YCdZn2P3 (space group Cmc21) by GGA-PBEsol -> formation enthalpy -0.59 eV/atom
Li2CuAs (space group P63/mmc) by r²SCAN -> formation enthalpy -0.59 eV/atom
Al₂CoFe₇Si₆ (space group No. 166) by r²SCAN -> formation enthalpy -0.32 eV/atom
monoclinic gadolinium sesquioxide by r²SCAN -> formation enthalpy -3.70 eV/atom; vs measured: formation enthalpy -1816 kJ/mol (B-type (monoclinic), 298.15 K, combustion calorimetry)
AlPtSc (space group No. 63) by BEEF-vdW -> formation enthalpy -1.04 eV/atom
Nb7HTe2 (space group Imm2) by r2SCAN+rVV10 -> formation enthalpy -0.23 eV/atom
Ge₂Li₂Te₃ (space group No. 166) by r²SCAN -> formation enthalpy -0.44 eV/atom
N₄SnY₃ (space group No. 221) by r²SCAN -> formation enthalpy -1.32 eV/atom
tungsten(II) oxide (space group No. 66) by r2SCAN+U -> formation enthalpy -0.81 eV/atom
FGaO₄V₂ (space group No. 12) by r2SCAN+U -> formation enthalpy -2.47 eV/atom
MnO₄Rh (space group No. 113) by r2SCAN+U -> formation enthalpy -1.43 eV/atom
BiHf₂Ir₂RhSb₂Ti (space group No. 119) by r²SCAN -> formation enthalpy -0.88 eV/atom
AsBrI₆Mg₂ (space group No. 12) by HSE -> formation enthalpy -0.85 eV/atom
rock-salt stannous selenide by r2SCAN+rVV10 -> formation enthalpy -0.44 eV/atom; vs measured: SnSe (Pnma): formation enthalpy -21.7 kcal/mol, or -0.471 eV/atom (298 K, hot-zone calorimetry)
indium mononitride (space group No. 55) by r²SCAN -> formation enthalpy -0.07 eV/atom; vs measured: InN (P63mc): formation enthalpy -4.8 kcal/mol (298 K)
AlN₂Ti (space group No. 166) by r²SCAN -> formation enthalpy -1.57 eV/atom
Tl2In (space group Immm) by optB86b-vdW -> formation enthalpy 0.02 eV/atom
AlF₇Mg₂ (space group No. 12) by r²SCAN -> formation enthalpy -3.77 eV/atom
BaRb₂SnTe₄ (space group No. 18) by r2SCAN+rVV10 -> formation enthalpy -1.16 eV/atom
Au₂O₄Sr (space group No. 88) by r²SCAN -> formation enthalpy -1.24 eV/atom
La₄Si₃ (space group No. 220) by HSE -> formation enthalpy -0.77 eV/atom
Ni2In-type AlZr₂ by r²SCAN -> formation enthalpy -0.39 eV/atom
Cu3Zn2Ga (space group P-3m1) by r²SCAN -> formation enthalpy -0.10 eV/atom
CaAu (space group Cmcm) by r²SCAN -> formation enthalpy -0.85 eV/atom